vacancy on the Si site near the interface of the HfO2/SiO2 layers on Si(110), interface 1: upper (110) face of Si next to SiO2, distance into Si: 2.8 Å, site coordination: 4 Si by r²SCAN (remark: one site in one model; shallow levels aren't counted) → stable charge across the gap of Si 0.00 e
structural model 2 of the Si(001)/SiO2 interface, Si dangling bond (backed by three Si, a model of the Pb1 centre) with added F near the interface, depth in Si = 1.1 Å, relative to interface 2 by HISS (remark: one site in one model; shallow levels aren't counted; a lower structure may be missing) → stable charge across the gap of Si 0.00 e